Simulation summary

According to GGA-PBEsol, ordered Mg₀.₅Cd₀.₅Te (#122) has an electron effective mass m* of 0.12 m_0.

At the r2SCAN+D4 level, InAlBP3 (P3m1) shows an electron effective mass m* of 0.22 m_0.

According to r2SCAN+D3(BJ), ScAsS3 (P21/m) has an electron effective mass m* of 0.58 m_0.

At the GGA-PBEsol level, the calcium magnesium telluride Ca₄MgTe₅ (#166) shows an electron effective mass m* of 0.35 m_0.

According to PBEsol+D3(BJ), Ba₄Zn₂PNAs₂ (#6) has an electron effective mass m* of 0.28 m_0.

At the HSE06+D3 level, a freestanding sheet of ordered WS₁.₅Te₀.₅ (#10) (1L) shows an electron effective mass m* of 0.43 m_0.

According to optB88-vdW, a freestanding sheet of aluminum chloride AlCl₃ (#148) (2L) (remark: doubtful) has an electron effective mass m* of 1.30 m_0.

At the TASK level, a freestanding sheet of CdCl2-type NiO₂ (4L) shows an electron effective mass m* of 0.96 m_0.

According to r2SCAN+D3(BJ), a freestanding sheet of In₂Ga₄Te₅Se (#8) (2L) has an electron effective mass m* of 0.28 m_0.

According to GGA-PBEsol, Sr₂PbC₃O₉ (#5) (remark: doubtful) has an electron effective mass m* of 1.12 m_0.

According to r2SCAN-L, Al₃B₂P₄As (#8) (remark: doubtful) has an electron effective mass m* of 0.40 m_0.

At the GGA-PBEsol level, K₂In₂IBr₅ (#1) (remark: doubtful) shows an electron effective mass m* of 0.38 m_0.

According to r²SCAN, the lanthanum yttrium oxide LaY₃O₆ (#8) (remark: doubtful) has an electron effective mass m* of 1.12 m_0.

At the r²SCAN level, ordered RbCl₀.₂I₀.₈ (#71) shows an electron effective mass m* of 0.36 m_0.

According to GGA-PBEsol, HfZr₂TiS₆O₂ (#5) has an electron effective mass m* of 0.41 m_0.

According to r²SCAN, the zinc cadmium mercury sulfide ZnCdHgS₃ (#9) has an electron effective mass m* of 0.13 m_0.